DFT results

When CuAu-I GaAlAs2 is calculated with r2SCAN, the hole polaron mass is 0.48 m_e. When monoclinic PbAu3O6 (space group C2/m, monoclinic) is calculated with r2SCAN, the states at Fermi level with spin-orbit coupling is 0.10 per eV per atom. When monoclinic Hg2IrBr8 (space group C2/m, monoclinic) is calculated with r2SCAN+rVV10, the field gradient Vzz (Hg) is -2.80 ×10²¹ V/m², the field gradient's asymmetry (Hg) is 0.75, the quadrupole coupling size (Hg) is 26.2 MHz, the highest NQR line (Hg) is 14.3 MHz, the field gradient Vzz (Ir) is -21.0 ×10²¹ V/m² and the field gradient's asymmetry (Ir) is 0.02. When hexagonal CeCuSn (space group P63/mmc, hexagonal) is calculated with r2SCAN, the permittivity at 633 nm (ε1) is 0.13 and the permittivity at 633 nm (ε2) is 15. When monoclinic BaPt(PO4)2 (space group C2/m, monoclinic) (300 K) is calculated with r2SCAN, the lattice thermal conductivity within one 100 nm grain (b) is 3.6 W/(m K) and the lattice thermal conductivity within one 100 nm grain (c) is 1.5 W/(m K). We ran r2SCAN on tetragonal CaY3Mg4 (space group P4/mmm, tetragonal) and found that its universal anisotropy index is 1.7. We ran r2SCAN on Ir-193 Moessbauer spectrometry of orthorhombic FeIrPt2 (space group Cmmm, orthorhombic) and found that its quadrupole splitting (Ir) is 0.50 mm/s, its field gradient Vzz (Ir) is 3.01 ×10²¹ V/m² and its field gradient's asymmetry (Ir) is 0.67. When tetragonal FeNi5Pt2 (space group I4/mmm, tetragonal) is calculated with r2SCAN, the field gradient Vzz (Fe) is -0.01 ×10²¹ V/m², the field gradient Vzz (Pt) is 9.12 ×10²¹ V/m² and the field gradient's asymmetry (Pt) is 0.00. When p-type carriers in monoclinic BiSb3Te6 (space group Cm, monoclinic) is calculated with HSE06+SOC, the Seebeck coefficient at 600 K (doping 1e+21 per cm³) is 49 μV/K. When rhombohedral Sr3Au2Al7 (space group R-3m, rhombohedral) is calculated with r2SCAN, the field gradient Vzz (Au) is -17.7 ×10²¹ V/m², the field gradient's asymmetry (Au) is 0.00, the quadrupole coupling size (Au) is 235 MHz and the highest NQR line (Au) is 117 MHz. When NaAgCrCl6 (space group C2) is calculated with r2SCAN+U shifted to the HSE06 gap, the direct absorption at 589 nm is 6.5 per μm. We ran r2SCAN+rVV10 on the 197Au Mössbauer spectrum of AuInS2 (space group Pccm) and found that its quadrupole splitting (Au) is -5.41 mm/s, its field gradient Vzz (Au) is -51.0 ×10²¹ V/m² and its field gradient's asymmetry (Au) is 0.02.